tetragonal CaCo2As2(1 0 1) slab (I4/mmm), 11.0 Å film
functional: PBEsol
WF: 4.60 eV